First-principles data

At the PET-OMat-S (machine-learned potential) level, tetragonal Ni2Nb (No. 139) shows a volume of 13.3 Å³ per atom.
At the DFT-r2SCAN level, orthorhombic Ni2YB2 (No. 70) (uniaxial [001] strain of -2%) shows a volume of 12.2 Å³ per atom.
According to EAM (force field), orthorhombic AuAgPt2W2 (No. 74) has a volume of 16.4 Å³ per atom.
At the DFT-PBEsol level, CsNaInBi (R3m) shows a volume of 40.5 Å³ per atom.